Calculated properties

| crystal | space group | theory | volume [Å³/atom] |
|---|---|---|---|
| Zr₃AlSe | Cmcm | PET-OMAD-S (machine-learned potential) | 20.9 |
| GaAl6P6Sb | R3m | PET-OMAD-S (machine-learned potential) | 21.5 |
| Li₉NTe₃ | Pm-3m | LDA | 16.1 |
| Pd₃WSe₅ | R3 | PBEsol | 18.3 |